amorphous GaZnO_x (Ga/Zn = 5/1), Ga atom (neighbours O at 1.83, 1.85 and 1.87 Å; H at 1.61 Å; nearest metal Ga at 3.09 Å; 1.61 Å from the defect) at an O vacancy holding one H (charge 0; as H on metal; the missing O was bonded to 3 Ga; nearest metals Ga at 2.0 Å, Ga at 2.0 Å, Ga at 2.1 Å, Ga at 3.2 Å and Ga at 3.4 Å); HSE06 on r²SCAN geometries (remark: a learned potential made the glass; it may ionize in a larger cell; this form is never the stable one in HSE06); s contribution to the local spin moment in the PAW sphere: 0.012 electrons; spin-up minus spin-down p occupancy of the atom's PAW sphere: 0.012 electrons; on-site d spin population (PAW sphere): 0.003 electrons
amorphous InGaO_x (In/Ga = 3/1), In atom (neighbours O at 2.11, 2.14, 2.16 and 2.21 Å; nearest metal In at 2.90 Å; 2.14 Å from the defect) with the most spin in its sphere at an O vacancy with one H 3.4 Å away (charge 0; as H on metal; the missing O was bonded to 2 In and 1 Ga; the metals nearest to the vacant site are In at 2.0 Å, In at 2.1 Å, In at 3.4 Å, In at 3.5 Å and In at 3.7 Å); HSE06 on r²SCAN geometries (remark: a learned potential made the glass; this form is never the stable one in HSE06); s contribution to the local spin moment in the PAW sphere: 0.097 electrons; spin-up minus spin-down p occupancy of the atom's PAW sphere: 0.064 electrons; on-site d spin population (PAW sphere): 0.010 electrons
amorphous InGaZnO4, In atom (neighbours O at 2.09, 2.09, 2.11, 2.15 and 2.29 Å; nearest metal Zn at 3.10 Å; 4.93 Å from the defect) at an O vacancy holding one H (charge 0; as H on metal; the missing O was bonded to 3 In; nearest metals In at 2.0 Å, In at 2.2 Å, In at 2.3 Å, Zn at 3.1 Å and In at 3.1 Å); r²SCAN (remark: a learned potential made the glass; the structure isn't a minimum in HSE06; it may ionize in a larger cell; this form is never the stable one in HSE06); s contribution to the local spin moment in the PAW sphere: 0.003 electrons; spin-up minus spin-down p occupancy of the atom's PAW sphere: 0.000 electrons; on-site d spin population (PAW sphere): 0.000 electrons
amorphous InGaO_x (In/Ga = 1/2), In atom (neighbours O at 2.09, 2.11, 2.16, 2.18, 2.22 and 2.29 Å; nearest metal Ga at 2.88 Å; 4.66 Å from the defect) at an O vacancy with one H 2.5 Å away (charge 0; as H on metal; the missing O was bonded to 1 In and 3 Ga; the metals nearest to the vacant site are Ga at 1.8 Å, Ga at 2.0 Å, Ga at 2.3 Å, In at 2.6 Å and Ga at 3.2 Å); LAK on r²SCAN geometries (remark: a learned potential made the glass; this form is never the stable one in HSE06); s contribution to the local spin moment in the PAW sphere: 0.002 electrons; spin-up minus spin-down p occupancy of the atom's PAW sphere: 0.001 electrons; on-site d spin population (PAW sphere): 0.000 electrons
amorphous In-Ga-Zn-O (In:Ga:Zn = 1:2:1), Ga atom (neighbours O at 1.97, 1.97, 2.00 and 2.16 Å; nearest metal Zn at 2.93 Å; 1.99 Å from the defect) with the most spin in its sphere at an O vacancy holding one H (charge 0; as H on metal; the missing O was bonded to 1 In, 1 Ga and 1 Zn; nearest metals Zn at 1.7 Å, Ga at 2.0 Å, In at 2.6 Å, Ga at 3.1 Å and Ga at 3.3 Å); LAK on r²SCAN geometries (remark: a learned potential made the glass; it may ionize in a larger cell; this form is never the stable one in HSE06); s contribution to the local spin moment in the PAW sphere: 0.168 electrons; spin-up minus spin-down p occupancy of the atom's PAW sphere: 0.102 electrons; on-site d spin population (PAW sphere): 0.000 electrons
amorphous In-Ga-Zn-O (In:Ga:Zn = 3:1:1), In atom (neighbours O at 2.08, 2.13, 2.19 and 2.20 Å; nearest metal Ga at 3.05 Å; 1.87 Å from the defect) with the most spin in its sphere at an O vacancy holding one H (charge 0; as H on metal; the missing O was bonded to 2 In and 1 Zn; nearest metals In at 1.9 Å, Zn at 2.0 Å, In at 2.5 Å, Ga at 3.3 Å and In at 3.5 Å); HSE06 on r²SCAN geometries (remark: a learned potential made the glass; it may ionize in a larger cell; this form is never the stable one in HSE06); s contribution to the local spin moment in the PAW sphere: 0.138 electrons; spin-up minus spin-down p occupancy of the atom's PAW sphere: 0.095 electrons; on-site d spin population (PAW sphere): 0.006 electrons
amorphous In-Ga-Zn-O (In:Ga:Zn = 4:2:3), O atom (neighbours Ga at 1.82 Å (which has 2 O), Zn at 1.97 Å (4 O), In at 2.10 Å (5 O); 2.95 Å from the defect) at an O vacancy holding one H (charge 0; as H on metal; the missing O was bonded to 1 In, 1 Ga and 1 Zn; nearest metals Ga at 2.1 Å, Zn at 2.2 Å, In at 2.5 Å, Zn at 3.0 Å and Zn at 3.5 Å); HSE06 on r²SCAN geometries (remark: a learned potential made the glass; it may ionize in a larger cell; this form is never the stable one in HSE06); s contribution to the local spin moment in the PAW sphere: 0.007 electrons; spin-up minus spin-down p occupancy of the atom's PAW sphere: 0.067 electrons
amorphous GaZnO_x (Ga/Zn = 2/1), Ga atom (neighbours O at 1.88, 1.92, 1.99 and 2.00 Å; nearest metal Ga at 2.91 Å; 1.65 Å from the defect) with the most spin in its sphere at an O vacancy (charge +1; the missing O was bonded to 2 Ga and 1 Zn; nearest metals Ga at 1.6 Å, Zn at 1.8 Å, Ga at 3.1 Å, Zn at 3.3 Å and Ga at 3.5 Å); LAK on r²SCAN geometries (remark: a learned potential made the glass; this form is never the stable one in HSE06); s contribution to the local spin moment in the PAW sphere: 0.113 electrons; spin-up minus spin-down p occupancy of the atom's PAW sphere: 0.079 electrons; on-site d spin population (PAW sphere): 0.006 electrons
amorphous InZnO_x (In/Zn = 5/1), H atom (neighbours In at 2.07 Å (which has 5 O), In at 2.15 Å (5 O), In at 2.25 Å (4 O); nearest O at 2.60 and 2.69 Å) at an O vacancy with one H 2.5 Å away (charge 0; as H on metal; the missing O was bonded to 3 In and 1 Zn; the metals nearest to the vacant site are In at 2.0 Å, In at 2.4 Å, In at 2.5 Å, In at 2.5 Å and Zn at 3.7 Å); r²SCAN (remark: a learned potential made the glass; it may ionize in a larger cell; this form is never the stable one in HSE06); s contribution to the local spin moment in the PAW sphere: 0.020 electrons
amorphous In-Ga-Zn-O (In:Ga:Zn = 1:4:1), Ga atom (neighbours O at 1.83, 1.83, 1.86 and 1.87 Å; nearest metal In at 2.97 Å; 3.98 Å from the defect) at an O vacancy holding one H (charge 0; as H on metal; the missing O was bonded to 1 In and 2 Ga; nearest metals Ga at 1.7 Å, In at 2.2 Å, Ga at 2.9 Å, Ga at 3.2 Å and Ga at 3.6 Å); LAK on r²SCAN geometries (remark: a learned potential made the glass; it may ionize in a larger cell; this form is never the stable one in HSE06); s contribution to the local spin moment in the PAW sphere: 0.006 electrons; spin-up minus spin-down p occupancy of the atom's PAW sphere: 0.004 electrons; on-site d spin population (PAW sphere): 0.000 electrons
amorphous In-Ga-Zn-O (In:Ga:Zn = 1:1:4), H atom (neighbours Zn at 1.71 Å (which has 3 O), Zn at 1.75 Å (3 O), In at 2.30 Å (2 O); nearest O at 2.82 and 2.95 Å) at an O vacancy holding one H (charge 0; as H on metal; the missing O was bonded to 1 In and 2 Zn; nearest metals Zn at 1.8 Å, Zn at 1.9 Å, In at 2.5 Å, Zn at 2.8 Å and In at 3.0 Å); LAK on r²SCAN geometries (remark: a learned potential made the glass; this form is never the stable one in HSE06); s contribution to the local spin moment in the PAW sphere: 0.023 electrons
amorphous Ga2O3, H atom (neighbours Ga at 1.56 Å (which has 3 O), Ga at 2.17 Å (5 O); nearest O at 2.47 and 2.60 Å) at an O vacancy holding one H (charge 0; as H on metal; the missing O was bonded to 4 Ga; nearest metals Ga at 1.7 Å, Ga at 2.2 Å, Ga at 2.2 Å, Ga at 2.3 Å and Ga at 3.4 Å); HSE06 on r²SCAN geometries (remark: a learned potential made the glass; this form is never the stable one in HSE06); s contribution to the local spin moment in the PAW sphere: 0.009 electrons
amorphous Ga-Zn oxide (Ga:Zn = 1:2), Zn atom (neighbours O at 1.91, 2.00 and 2.09 Å; nearest metal Zn at 2.61 Å; 2.27 Å from the defect) at an O vacancy holding one H (charge 0; as H on metal; the missing O was bonded to 1 Ga and 3 Zn; nearest metals Ga at 2.0 Å, Zn at 2.0 Å, Zn at 2.3 Å, Zn at 2.4 Å and Ga at 3.6 Å); r²SCAN (remark: a learned potential made the glass; this form is never the stable one in HSE06); s contribution to the local spin moment in the PAW sphere: 0.070 electrons; spin-up minus spin-down p occupancy of the atom's PAW sphere: 0.066 electrons; on-site d spin population (PAW sphere): 0.010 electrons
amorphous In-Ga-Zn oxide (In:Ga:Zn = 4:1:1), In atom (neighbours O at 2.11, 2.12, 2.14, 2.19, 2.24 and 2.38 Å; nearest metal In at 3.13 Å; 4.39 Å from the defect) at an O vacancy with one H 2.0 Å away (charge 0; as H on metal; the missing O was bonded to 3 In and 1 Zn; the metals nearest to the vacant site are In at 1.9 Å, Ga at 1.9 Å, In at 2.5 Å, In at 3.0 Å and Zn at 3.0 Å); r²SCAN (remark: a learned potential made the glass; the structure isn't a minimum in HSE06; it may ionize in a larger cell; this form is never the stable one in HSE06); s contribution to the local spin moment in the PAW sphere: 0.001 electrons; spin-up minus spin-down p occupancy of the atom's PAW sphere: 0.000 electrons; on-site d spin population (PAW sphere): 0.000 electrons
amorphous In-Ga-Zn-O (In:Ga:Zn = 2:1:1), O atom (neighbours Zn at 1.94 Å (which has 4 O), In at 2.06 Å (2 O), In at 2.10 Å (6 O); 3.34 Å from the defect) at an O vacancy holding one H (charge 0; as H on metal; the missing O was bonded to 1 In, 1 Ga and 1 Zn; nearest metals Ga at 1.7 Å, Zn at 1.9 Å, In at 2.5 Å, In at 3.7 Å and In at 3.9 Å); LAK on r²SCAN geometries (remark: a learned potential made the glass; it may ionize in a larger cell; this form is never the stable one in HSE06); s contribution to the local spin moment in the PAW sphere: 0.006 electrons; spin-up minus spin-down p occupancy of the atom's PAW sphere: 0.060 electrons
amorphous In-Ga-Zn-O (In:Ga:Zn = 2:3:1), H atom (neighbours In at 1.94 Å (which has 5 O), In at 2.08 Å (4 O); nearest O at 2.59 and 2.65 Å) at an O vacancy holding one H (charge 0; as H on metal; the missing O was bonded to 3 In; nearest metals In at 2.0 Å, In at 2.1 Å, Ga at 2.4 Å, In at 2.6 Å and Ga at 3.1 Å); r²SCAN (remark: a learned potential made the glass; it may ionize in a larger cell; this form is never the stable one in HSE06); s contribution to the local spin moment in the PAW sphere: 0.012 electrons
amorphous InGaO_x (In/Ga = 1/5), Ga atom (neighbours O at 1.79, 1.83, 1.85 and 1.90 Å; nearest metal Ga at 2.89 Å; 3.77 Å from the defect) at an O vacancy holding one H (charge 0; as H on metal; the missing O was bonded to 1 In and 2 Ga; nearest metals Ga at 1.7 Å, In at 1.9 Å, Ga at 2.3 Å, Ga at 3.3 Å and In at 3.4 Å); r²SCAN (remark: a learned potential made the glass; this form is never the stable one in HSE06); s contribution to the local spin moment in the PAW sphere: 0.004 electrons; spin-up minus spin-down p occupancy of the atom's PAW sphere: 0.004 electrons; on-site d spin population (PAW sphere): 0.001 electrons
amorphous GaZnO_x (Ga/Zn = 1/1), O atom (neighbours Ga at 1.84 Å (which has 4 O), Ga at 1.85 Å (3 O), Ga at 1.89 Å (5 O); 3.17 Å from the defect) at an O vacancy holding one H (charge 0; as H on metal; the missing O was bonded to 2 Ga and 1 Zn; nearest metals Ga at 1.7 Å, Ga at 1.9 Å, Zn at 2.3 Å, Zn at 3.0 Å and Zn at 3.3 Å); r²SCAN (remark: a learned potential made the glass; it may ionize in a larger cell; this form is never the stable one in HSE06); s contribution to the local spin moment in the PAW sphere: 0.010 electrons; spin-up minus spin-down p occupancy of the atom's PAW sphere: 0.039 electrons
amorphous InZnO_x (In/Zn = 1/5), Zn atom (neighbours O at 1.87, 2.00 and 2.01 Å; nearest metal In at 2.86 Å; 2.04 Å from the defect) at an O vacancy with one H 3.3 Å away (charge 0; as H on metal; the missing O was bonded to 4 Zn; the metals nearest to the vacant site are In at 1.8 Å, Zn at 2.0 Å, Zn at 2.1 Å, In at 2.5 Å and Zn at 3.4 Å); HSE06 on r²SCAN geometries (remark: a learned potential made the glass; it may ionize in a larger cell; this form is never the stable one in HSE06); s contribution to the local spin moment in the PAW sphere: 0.047 electrons; spin-up minus spin-down p occupancy of the atom's PAW sphere: 0.045 electrons; on-site d spin population (PAW sphere): 0.006 electrons
amorphous In-Ga-Zn-O (In:Ga:Zn = 2:1:2), In atom (neighbours O at 2.10, 2.10, 2.12 and 2.13 Å; nearest metal Zn at 2.77 Å; 2.32 Å from the defect) with the most spin in its sphere at an O vacancy holding one H (charge 0; as H on metal; the missing O was bonded to 2 In and 1 Zn; nearest metals Zn at 1.8 Å, In at 2.2 Å, In at 2.3 Å, Zn at 2.9 Å and Ga at 3.5 Å); HSE06 on r²SCAN geometries (remark: a learned potential made the glass; it may ionize in a larger cell; this form is never the stable one in HSE06); s contribution to the local spin moment in the PAW sphere: 0.091 electrons; spin-up minus spin-down p occupancy of the atom's PAW sphere: 0.060 electrons; on-site d spin population (PAW sphere): 0.017 electrons
amorphous In-Ga-Zn-O (In:Ga:Zn = 1:3:2), In atom (neighbours O at 2.09, 2.09, 2.15, 2.20 and 2.24 Å; nearest metal In at 3.26 Å; 4.94 Å from the defect) at an O vacancy holding one H (charge 0; as H on metal; the missing O was bonded to 1 In and 2 Ga; nearest metals Ga at 1.8 Å, Ga at 2.0 Å, In at 2.4 Å, Zn at 3.3 Å and In at 3.6 Å); LAK on r²SCAN geometries (remark: a learned potential made the glass; this form is never the stable one in HSE06); s contribution to the local spin moment in the PAW sphere: 0.004 electrons; spin-up minus spin-down p occupancy of the atom's PAW sphere: 0.000 electrons; on-site d spin population (PAW sphere): 0.001 electrons
amorphous In-Ga-Zn-O (In:Ga:Zn = 2:1:3), Zn atom (neighbours O at 1.88 and 1.94 Å; H at 1.66 Å; nearest metal Zn at 2.87 Å; 1.66 Å from the defect) at an O vacancy with one H 3.0 Å away (charge 0; as H on metal; the missing O was bonded to 2 In and 2 Zn; the metals nearest to the vacant site are In at 1.8 Å, Zn at 2.1 Å, Zn at 2.1 Å, Zn at 2.5 Å and Zn at 3.4 Å); LAK on r²SCAN geometries (remark: a learned potential made the glass; the structure isn't a minimum in HSE06; this form is never the stable one in HSE06); s contribution to the local spin moment in the PAW sphere: 0.011 electrons; spin-up minus spin-down p occupancy of the atom's PAW sphere: 0.026 electrons; on-site d spin population (PAW sphere): 0.011 electrons
amorphous In-Ga-Zn-O (In:Ga:Zn = 10:1:1), O atom (neighbours Ga at 2.03 Å (which has 5 O), In at 2.07 Å (4 O), In at 2.10 Å (5 O), In at 2.29 Å (6 O); 3.58 Å from the defect) at an O vacancy holding one H (charge 0; as H on metal; the missing O was bonded to 4 In; nearest metals In at 1.9 Å, In at 2.0 Å, In at 2.5 Å, In at 2.9 Å and In at 4.1 Å); LAK on r²SCAN geometries (remark: a learned potential made the glass; it may ionize in a larger cell; this form is never the stable one in HSE06); s contribution to the local spin moment in the PAW sphere: 0.004 electrons; spin-up minus spin-down p occupancy of the atom's PAW sphere: 0.046 electrons
amorphous In-Ga-Zn-O (In:Ga:Zn = 5:1:6), O atom (neighbours Zn at 1.97 Å (which has 5 O), In at 2.20 Å (6 O), In at 2.27 Å (4 O), In at 2.28 Å (5 O); 3.11 Å from the defect) at an O vacancy holding one H (charge 0; as H on metal; the missing O was bonded to 2 In and 2 Zn; nearest metals Zn at 1.9 Å, In at 2.0 Å, In at 2.0 Å, Zn at 2.3 Å and Zn at 3.1 Å); LAK on r²SCAN geometries (remark: a learned potential made the glass; it may ionize in a larger cell; this form is never the stable one in HSE06); s contribution to the local spin moment in the PAW sphere: 0.009 electrons; spin-up minus spin-down p occupancy of the atom's PAW sphere: 0.090 electrons
amorphous In-Ga-Zn-O (In:Ga:Zn = 3:1:2), Ga atom (neighbours O at 1.85, 1.86 and 1.88 Å; nearest metal Ga at 3.09 Å; 1.72 Å from the defect) with the most spin in its sphere at an O vacancy with one H 2.2 Å away (charge 0; as H on metal; the missing O was bonded to 2 In and 1 Ga; the metals nearest to the vacant site are Ga at 1.7 Å, In at 2.0 Å, In at 2.4 Å, Ga at 3.4 Å and Zn at 3.5 Å); HSE06 on r²SCAN geometries (remark: a learned potential made the glass; this form is never the stable one in HSE06); s contribution to the local spin moment in the PAW sphere: 0.119 electrons; spin-up minus spin-down p occupancy of the atom's PAW sphere: 0.112 electrons; on-site d spin population (PAW sphere): 0.006 electrons
amorphous InGaO_x (In/Ga = 2/1), In atom (neighbours O at 2.13, 2.13, 2.16, 2.16, 2.29 and 2.43 Å; nearest metal Ga at 3.02 Å; 3.85 Å from the defect) at an O vacancy (charge +1; the missing O was bonded to 2 In and 1 Ga; nearest metals In at 2.0 Å, Ga at 2.0 Å, In at 2.0 Å, In at 3.5 Å and In at 3.9 Å); HSE06 on r²SCAN geometries (remark: a learned potential made the glass; the structure isn't a minimum in HSE06; it may ionize in a larger cell; this form is never the stable one in HSE06); s contribution to the local spin moment in the PAW sphere: 0.004 electrons; spin-up minus spin-down p occupancy of the atom's PAW sphere: 0.000 electrons; on-site d spin population (PAW sphere): 0.001 electrons
amorphous In-Ga-Zn-O (In:Ga:Zn = 1:3:6), O atom (neighbours Zn at 1.83 Å (which has 2 O), Zn at 1.91 Å (4 O), Zn at 1.96 Å (4 O); 3.29 Å from the defect) at an O vacancy holding one H (charge 0; as H on metal; the missing O was bonded to 2 Ga and 2 Zn; nearest metals Zn at 2.0 Å, Zn at 2.1 Å, Ga at 2.1 Å, Ga at 2.3 Å and Zn at 3.1 Å); LAK on r²SCAN geometries (remark: a learned potential made the glass; this form is never the stable one in HSE06); s contribution to the local spin moment in the PAW sphere: 0.003 electrons; spin-up minus spin-down p occupancy of the atom's PAW sphere: 0.061 electrons
amorphous In-Ga-Zn-O (In:Ga:Zn = 3:2:1), In atom (neighbours O at 2.07, 2.12, 2.15 and 2.20 Å; nearest metal Ga at 2.94 Å; 1.98 Å from the defect) with the most spin in its sphere at an O vacancy with one H 2.8 Å away (charge 0; as H on metal; the missing O was bonded to 1 In, 1 Ga and 2 Zn; the metals nearest to the vacant site are Ga at 2.0 Å, In at 2.0 Å, Zn at 2.2 Å, Zn at 2.5 Å and In at 3.6 Å); LAK on r²SCAN geometries (remark: a learned potential made the glass; it may ionize in a larger cell; this form is never the stable one in HSE06); s contribution to the local spin moment in the PAW sphere: 0.068 electrons; spin-up minus spin-down p occupancy of the atom's PAW sphere: 0.048 electrons; on-site d spin population (PAW sphere): 0.007 electrons